Q: What does HSE06 hybrid DFT give for electrons in TlTmS2 (space group R-3m)?
A: The highest power factor over relaxation time (300 K) is 12 ×10¹⁰ W/(m K² s), the highest power factor over relaxation time (600 K) is 34 ×10¹⁰ W/(m K² s) and the highest power factor over relaxation time (900 K) is 59 ×10¹⁰ W/(m K² s).

Q: What does r2SCAN + SOC give for conduction electrons in Ba3BN3 (space group P4/mmm, No. 123) (remark: The undoped crystal's own electrons and holes change the coefficient by 10 μV/K or more up to 10¹⁸ per cm³ at 900 K, and the second set's often at heavier doping and lower temperature too. Those values hang on the gap, and on giving electrons and holes the same relaxation time. r2SCAN usually makes a gap too narrow. HSE06 gives these bands a gap of 1.31 eV)?
A: The highest power factor over relaxation time (300 K) is 7.3 ×10¹⁰ W/(m K² s), the highest power factor over relaxation time (600 K) is 25 ×10¹⁰ W/(m K² s) and the highest power factor over relaxation time (900 K) is 49 ×10¹⁰ W/(m K² s).

Q: What does HSE06 + SOC give for conduction electrons in SrCa2PN (space group P4/mmm, No. 123)?
A: The highest power factor over relaxation time (300 K) is 3.3 ×10¹⁰ W/(m K² s), the highest power factor over relaxation time (600 K) is 11 ×10¹⁰ W/(m K² s) and the highest power factor over relaxation time (900 K) is 22 ×10¹⁰ W/(m K² s).

Q: What does HSE06 + SOC give for p-type transport in SrSnO3 (space group R-3c, No. 167)?
A: The highest power factor over relaxation time (300 K) is 23 ×10¹⁰ W/(m K² s), the highest power factor over relaxation time (600 K) is 48 ×10¹⁰ W/(m K² s) and the highest power factor over relaxation time (900 K) is 59 ×10¹⁰ W/(m K² s).